Computed values

1. amorphous Si:H (67 at.% Si and 33 at.% H, ρ = 2.074 g/cm³): r2SCAN (remark: a learned potential made the glass) low-frequency dielectric constant 11.4
2. amorphous Si25.6Zr3.4Al3.1B2.1O65.8: r2SCAN (remark: a learned potential made the glass) low-frequency dielectric constant 4.64
3. amorphous Ti27.4Hf3.7Bi2.7O66.2: r2SCAN (remark: a learned potential made the glass) low-frequency dielectric constant 31.1
4. amorphous Y37Al36Hf27 oxynitride with 15% N: r2SCAN (remark: a learned potential made the glass) low-frequency dielectric constant 16.2
5. amorphous Zn23.9Al10Sn6.5Ga3O56.5: r2SCAN (remark: a learned potential made the glass) low-frequency dielectric constant 12.0
6. glassy Al2O3–B2O3 (63 mol% Al2O3, 37 mol% B2O3): r2SCAN (remark: a learned potential made the glass) low-frequency dielectric constant 6.67
7. amorphous B–Mg–Si–O–N (30.4 at.% B, 9.6 at.% Mg, 3.5 at.% Si, 45.2 at.% O and 11.3 at.% N): r2SCAN (remark: a learned potential made the glass) low-frequency dielectric constant 5.49
8. amorphous Si20.2Al5.6Ti5.2B3.8O65.1: r2SCAN (remark: a learned potential made the glass) low-frequency dielectric constant 5.15
9. amorphous Zn75W14Sn11 oxide: r2SCAN (remark: a learned potential made the glass) low-frequency dielectric constant 16.4
10. amorphous Hf12.6Ta11Si7.9O68.5: r2SCAN (remark: a learned potential made the glass) low-frequency dielectric constant 13.9
11. amorphous Ba13Te87 oxide: r2SCAN (remark: a learned potential made the glass) low-frequency dielectric constant 25.1
12. amorphous Y16.7Al11.4Hf9.9O62: r2SCAN (remark: a learned potential made the glass) low-frequency dielectric constant 16.6